Task: estimate the DFT (PBEsol) result for the (0001) facet of hexagonal BSTi2 [P63/mmc].
Answer: workfunction 5.04 eV